Calculated properties

At the Meep, on r2SCAN+rVV10 level, LiSbTe2 in R-3m (gap: own, wavelength: 193, period: 100, width: 30, height: 150) shows a wire-grid extinction ratio at 193 nm of 8.8 dB and a wire-grid transmittance at 193 nm of 22 %.
According to DFT-r2SCAN, GaTb3O6 in No. 36 (remark: 4f moments left out) has a net moment of 0.00 μB/atom.
At the r2SCAN+rVV10 level, the (010) facet of ZnBaCl4 in No. 60 shows a surface energy of 0.34 J/m2.
At the rev-vdW-DF2 level, AuSCl in No. 14 shows an energy of formation of -0.23 eV/atom.